As3Mg2Sn2 (R3m), -3% (10-10) biaxial strain
functional: PBE
electronic density of states near the Fermi level (within about 0.2 eV): 0.327 states/eV per atom
strain energy Es: 11.15 meV/atom
average in-plane stress (σxx + σyy)/2 (tensile > 0): -2.653 GPa